chalcopyrite AGSe, Te replacing Ag ($\mathrm{Te_{Ag}}$), 1/8 substitution / DFT (r2SCAN) / lattice parameter a 6.095 angstrom / unit cell dimension c 10.82 angstrom / average distance from the impurity site to the 4 nearest atoms 2.898 angstrom / ΔV$_{atom}$/V$_{atom}$ 0.964 %
monoclinic HgS$_{3}$TeZn$_{3}$ (Cm), Li replacing Hg ($\mathrm{Li_{Hg}}$), 1/4 substitution / DFT (r2SCAN) / lattice parameter a 15.04 angstrom / lattice constant b 3.873 angstrom / unit cell dimension c 6.965 angstrom / average distance from the impurity site to the 4 nearest atoms 2.489 angstrom / ΔV$_{atom}$/V$_{atom}$ -2.512 %
trigonal AlAs$_{2}$In$_{5}$N$_{4}$ (P3m1), Cd replacing In ($\mathrm{Cd_{In}}$) (site 1 of 5), 1/15 substitution / DFT (r2SCAN) / lattice parameter a 3.634 angstrom / unit cell dimension c 19.04 angstrom / mean shortest interatomic distance from the doping site 2.149 angstrom / ΔV$_{atom}$/V$_{atom}$ -0.825 %
orthorhombic Ag$_{3}$Al$_{4}$Ba$_{2}$Ga (C222) / DFT (r2SCAN) / lattice parameter a 6.485 angstrom / lattice constant b 6.492 angstrom / unit cell dimension c 11.14 angstrom
Pd9CuIn2 (P4/mmm) / DFT (r2SCAN) / lattice parameter a 3.976 angstrom / unit cell dimension c 11.67 angstrom
δ-Al$_{3}$Pd$_{2}$, Zn replacing Pd ($\mathrm{Zn_{Pd}}$), 1/18 substitution / DFT (r2SCAN) / lattice parameter a 4.228 angstrom / unit cell dimension c 5.146 angstrom / average distance from the impurity site to the 11 nearest atoms 2.714 angstrom / ΔV$_{atom}$/V$_{atom}$ 0.184 %
tetragonal AlMn$_{2}$Ti (P4/mmm), Re replacing Mn ($\mathrm{Re_{Mn}}$), 1/16 substitution / DFT-PBEsol / lattice parameter a 4.092 angstrom / unit cell dimension c 3.074 angstrom / average distance from the impurity site to the 8 nearest atoms 2.586 angstrom / ΔV$_{atom}$/V$_{atom}$ 1.262 %
rhombohedral Ag$_{3}$AlCu$_{3}$ (R3m) / DFT (r2SCAN) / lattice parameter a 2.793 angstrom / unit cell dimension c 45.41 angstrom